Simulation summary

(010) orthorhombic silver indium sulfide surface, 16.3 Å thick; r2SCAN; surface formation energy: 0.42 J/m²
(100) LaRuSi₃ surface in I4mm, no. 107, 4.3 Å thick; rev-vdW-DF2; work function φ: 4.34 eV
SnOS in P2₁3, no. 198, tin-site zirconium (Zr(Sn)), 1/8 substitution; PBEsol; a-axis lattice constant: 5.726 Å; mean dopant-site bond length (CN = 3): 2.070 Å; change in average atomic volume: -0.098 %
Sc₄Ir₇Si₆ in Im3̄m, no. 229, neutral helium interstitial (Heᵢ), 34-atom simulation cell, with respect to the elemental phases; r²SCAN+SOC (remark: doubtful: it includes the strain energy of another functional's geometry); formation energy E_f: 2.65 eV
In₂GaAl₂P₅ in Cm, no. 8, neutral native aluminum interstitial (Alᵢ), supercell of 30 atoms; r2SCAN; maximum host-atom displacement Δr_max: 2.275 Å
(100) W₂Ga₅ surface in P4/mbm, no. 127, 13.6 Å thick; PBE; work function φ: 4.57 eV
(101̄0) Ta₂ZrN₃ surface in P6̄2m, no. 189, 9.2 Å thick; PBE; calculated band gap: 0.00 eV
MgSnI₄Br₂, ultrathin sheet; PBE+D3; electron affinity: 5.32 eV
HfTaNbC₃ in Imm2, no. 44; r2SCAN; a-axis lattice constant: 3.197 Å; cell length b: 4.524 Å; c lattice constant: 9.592 Å; D_calc: 11.69 g cm⁻³; ⟨dNN⟩: 2.248 Å; minimum nearest-neighbour distance: 2.233 Å
TaNb₂N₃ in P6̄m2, no. 187, niobium-site bismuth (Bi(Nb)), 1-in-8 doping, with +1.5% equibiaxial strain parallel to (0001); vdW-DF-cx; electronic density of states near the Fermi level (within about 0.4 eV): 0.202 states/eV per atom
ZrI₂ (zirconium diiodide) in Pmn2₁, no. 31, ultrathin sheet, 2-layer slab; r²SCAN+rVV10 (remark: doubtful: the result may have an error that comes from the set-up or the analysis); ionization potential: 4.21 eV
TaW in C2/m, (100) surface, 6.4 Å film; r2SCAN; work function φ: 4.00 eV
In, (001) film, about 7 Å thick; optB86b-vdW (remark: doubtful); electronic density of states near the Fermi level (within about 0.2 eV): 0.355 states/eV per atom
Au₂As₃ in C2/m, no. 12; r2SCAN; average volume per atom: 22.5 Å³ per atom
zinc-blende aluminum phosphide in F4̄3m, no. 216; PBE0@PBE; calculated largest spacing between adjacent energy levels near the Fermi level: 2.947 eV; calculated HOMO-LUMO energy gap ΔEHL: 2.947 eV [experiment: band gap = 2.45 eV (zincblende, 298 K, indirect)]
(112̄0) Hg₂STe surface in R3m, no. 160, 4.4 Å thick; PBEsol; electron affinity: 4.01 eV